Formula  Symmetry  Case  Theory  Remark  Stable dopant charge state q (the only one) [e]
Ga7AlAs8  F-43m  B on Ga's site, an ordered alloy, on the 4a site with 4 As neighbours at a mean 2.46 Å  DD-RSH-CAM  -  0.00
AlSb  -  Er at the Al position  r²SCAN+rVV10 with HSE06 band edges  -  0.00
trigonal NbLiO3  -  Ca at the Li position  r²SCAN with HSE06 band edges  a further charge may be stable; this method missed its lab check  1
β-MoSi2  P6222  interstitial Pd  r²SCAN with HSE06 band edges  a lower state may be missing; this method missed its lab check  0.00
zinc-blende CdTe  F-43m  interstitial Ar  r²SCAN+rVV10 with HSE06 band edges  a lower state may be missing  0.00
CdMg3Te4  P-43m  interstitial Li atom, an ordered alloy  HSE06 hybrid DFT  the carriers may be the host's own; a lower state may be missing; a further charge may be stable; this method missed its lab check  1
BiSbTe3  P2/m  Ir at the Bi position, an ordered alloy  DD-RSH-CAM  this method missed its lab check  0.00
Al2SbAs  P-4m2  In at the Al position, an ordered alloy  r²SCAN+rVV10 with HSE06 band edges  -  0.00
orthorhombic GeSe  -  Ba at the Ge position  r²SCAN+rVV10 with HSE06 band edges  -  0.00
ZnTe  -  Se at the Te position  r²SCAN+rVV10 with HSE06 band edges  -  0.00
luzonite AlGa3As4  -  In at the Ga position, an ordered alloy  HSE06 hybrid DFT  -  0.00
ZnO  -  Ca at the Zn position  DD-RSH-CAM  a charge may not be stable; a further charge may be stable  0.00
orthorhombic Sb2Se3  Pnma  interstitial K  r²SCAN+rVV10 with HSE06 band edges  the carriers may be the host's own; a lower state may be missing; a further charge may be stable  1
Al3InP4  P-43m  Gd at the In position, an ordered alloy  r²SCAN with HSE06 band edges  -  0.00
GaAlSb2  P-4m2  B on Ga's site, an ordered alloy  r²SCAN+rVV10 with HSE06 band edges  -  0.00
wurtzite CdSe  -  Sr at the Cd position  r²SCAN+rVV10 with HSE06 band edges  a further charge may be stable  0.00
AlGa3P4  P-43m  Sc at the Al position, an ordered alloy  r²SCAN with HSE06 band edges  -  0.00
zinc-blende GaSb  F-43m  interstitial Ar  r²SCAN+rVV10 with HSE06 band edges  a lower state may be missing  0.00
α-As2Se3  -  interstitial Li atom  DD-RSH-CAM  the carriers may be the host's own; a lower state may be missing; a further charge may be stable; this method missed its lab check  1
monoclinic As2Te3  -  Gd at the As position, on the 4i site with 3 Te neighbours at a mean 2.67 Å  HSE06 hybrid DFT  a lower state may be missing; this method missed its lab check  0.00
zinc-blende ZnSe  F-43m  Ca on Zn's site  r²SCAN with HSE06 band edges  -  0.00
AlInP2  P-4m2  Gd at the Al position  HSE06 hybrid DFT  -  0.00